Formula; Symmetry; System; Functional; Remark; E_ads(dissociated N₂, adjacent fragments, r2SCAN) [eV]
CaRu₆P₄; P-6m2; (0001) face; r²SCAN; on the CaRu3P side of (0001), next to Ca and Ru; -1.66